{"formula": "monoclinic HfO2(-111) hydroxylated to 2.3 bridged and 2.3 terminal OH groups/nm²", "case": "O atom (bonded to C) of intact adsorbed RuCpEt(CO)2, coverage 0.76 × 10¹⁴ cm⁻²", "xc": "HSE06 ΔSCF on r2SCAN+rVV10 geometries", "remark": "not checked against measurements", "core-level O 1s binding-energy shift (relative to O bonded to C in gaseous RuCpEt(CO)2) [eV]": 0.05}